When K3TeSeSBr(001) (Pm) is calculated with r2SCAN (remark: perhaps lowered by a distortion), the surface energy σ is 0.19 J/m2.

When GaAl2Sb3(010) (Cc) is calculated with r²SCAN+rVV10, the ionization potential is 4.98 eV.

When Co2(TeO3)F2 (Pnma) is calculated with r²SCAN+U, the maximum on-site magnetic moment is 2.62 μB, the magnetic polarization J is 0.00 T and the E(lowest non-FM order) − E(FM) is -9 meV per magnetic atom.

When CsAuSiTe3 (P213) is calculated with r²SCAN+rVV10, the volumetric mass density is 5.73 g/cc, the E_hull (compound itself excluded from the hull) is 90 meV/atom and the cohesive energy Ec is 3.21 eV atom⁻¹.

We ran r2SCAN on YCoSn (Pnma) and found that its shear modulus of elasticity is 51 GPa and its tensile modulus is 125 GPa.

We ran HSE06 on NbSI2 (C2) and found that its calculated band gap is 1.34 eV.

We ran r²SCAN+rVV10 on Ba4Bi2O(110) (I4mm) and found that its surface energy σ is 0.58 J/m2.

When Sm6Bi2O7 (P-4m2) is calculated with r²SCAN+rVV10 (remark: 4f levels left out), the calculated band gap is 0.00 eV.

We ran DD-r²SCANH with spin-orbit coupling on Mg3W3Si4O10S6F2 (P-1) and found that its bandgap difference (lowest direct − fundamental, DD-r2SCANH) is 0.47 eV.

When ZrOsSb (F-43m) (gap: HSE06, wavelength: 365, period: 100, width: 30, height: 150) is calculated with an index that was given by hand (remark: a lower bound, with an index that was given by hand), the extinction ratio of the wire grid at 365 nm is 67.6 dB.

When Tl4GaSi3Te9 (R-3m) is calculated with r²SCAN+rVV10, the volumetric mass density is 5.85 g/cc, the E_hull (compound itself excluded from the hull) is 111 meV/atom and the cohesive energy Ec is 3.06 eV atom⁻¹.

We ran Boltzmann equation in PET-MAD, on a structure that the potential relaxed and DFT didn't on Cs2Hg2CdSe4 (Ibam) (temperature: 300) and found that its coherence fraction κC/κL at 300 K (MLIP, BTE) is 30.96 %, its Γ_4ph/Γ_total of heat-carrying modes (300 K, BTE, ML potential) is 21.5 %, its Λ50 at 300 K (phonon BTE, MLIP) is 7.8 nm, its lattice thermal conductivity κa at 300 K (Boltzmann transport, ML potential) is 0.42 W m-1 K-1, its κ_lat along the b axis at 300 K from the phonon Boltzmann equation with a machine-learned potential is 0.39 W m-1 K-1 and its lattice thermal conductivity κL in the c direction at 300 K from the phonon BTE with a machine learning interatomic potential is 0.35 W m-1 K-1.

When Tl2Ag2HgZn3As4Se12 (C2) is calculated with r²SCANh, the net spin moment is 0.00 μB/atom.

When HfTa3V6Si2 (P3m1) is calculated with PBEsol, the shear modulus of elasticity is 66 GPa and the tensile modulus is 178 GPa.

We ran r2SCAN on Na2ZnSnGe4 (I-42d) and found that its net spin moment is 0.00 μB/atom.

When InGa5N6 (Pmc21) is calculated with r2SCAN, the bulk modulus is 185 GPa.